Compound, Case, Theory, Remark, Result
"fluorinated β-Ga2O3(010), with 11.6 F per nm²", "ligand transfer F* + CH3OH → OCH3* + HF, which hands OCH3 to a top Ga atom (originally bonded to 3 F and 2 O), 1.37 nm² cell", transition-state theory on r2SCAN+rVV10, "this method missed its lab check on barriers; the products lie above the transition state; the surface is metastable, as it has a lower form", "log10 of the unimolecular rate constant in s⁻¹ at 150 °C, adsorbed state to transition state -0.2; log10 of the unimolecular rate constant in s⁻¹ at 250 °C, adsorbed state to transition state 2.4; log10 of the unimolecular rate constant in s⁻¹ at 350 °C, adsorbed state to transition state 4.2"
hydroxylated m-HfO2(-111) with 2.3 terminal and 2.3 bridging OH per nm², "reaction O-H* + ZnCl2 → O-ZnCl* + HCl (first ligand exchange), in-plane supercell area of 1.31 nm²", transition-state theory on RPBE//r2SCAN+rVV10, r2SCAN+rVV10 missed its lab check on barriers, common logarithm of the rate coefficient in s⁻¹ for reaction from the adsorbed state at T = 100 °C -13.8; common logarithm of the rate coefficient in s⁻¹ for reaction from the adsorbed state at T = 200 °C -7.9; common logarithm of the rate coefficient in s⁻¹ for reaction from the adsorbed state at T = 300 °C -4.2; common logarithm of the rate coefficient in s⁻¹ for reaction from the adsorbed state at T = 400 °C -1.5